Calculated properties

## Cs3Te2Se2 in P-1
r2SCAN+rVV10 results
B0: 13 GPa